Simulation summary

C10H10BrNS in P-1
functional: r2SCAN+rVV10
hole mass along an axis tilted 19° from [110]: 15 m0
hole mass along an axis tilted 5° from [011]: 33 m0

Tl2SnS3 in P-1
functional: r2SCAN+rVV10
main component Vzz of the EFG tensor at Sn: 11.7 ×10²¹ V/m²
Sn quadrupolar asymmetry parameter ηQ: 0.90